Computed values

Compound; Space group; Case; Theory; Density of states within about 0.2 eV of the Fermi level [states/eV per atom]
TiHfCN; R3m; (11-20) surface, 9.4 Å film; r2SCAN; 0.371